Computed values

Calculations on Fe3 Ge2 Ti2 [R3m] with DFT (PBE) yield a maximum local magnetic moment of 1.16 μB, a μ_0M_s of 0.22 T, a magnitude of the spin polarisation P at the Fermi energy of 73 % and an energetic preference for ferromagnetism over the lowest-lying alternative ordering of 8 meV per magnetic atom. With HSEsol, we obtain for Br3 Cd4 Cl5 [Pm] a magnetic moment per atom of 0.0 μB/atom.